Li2GeN2 in I-42d | r²SCAN | formation enthalpy -0.57 eV per atom
cubic Fe2HfAl in Fm-3m, no. 225, (111) surface | r²SCAN | surface energy 2.14 J/m²
cubic HfPdCuIn in F-43m, no. 216 | r²SCAN | bulk elastic modulus 148 GPa
Gd2MoO6 in C2/c | r2SCAN+U+rVV10 | calculated density 7.17 g/cm³ | energy above the convex hull of competing phases -58 meV per atom